FeCo2 [No. 187] by EAM (force field) -> V/N 11.2 Å³ per atom
Sr2TiSnO6 [No. 83], under biaxial strain of -2.25% in the (110) plane by rev-vdW-DF2 -> conduction-band effective mass 0.45 m0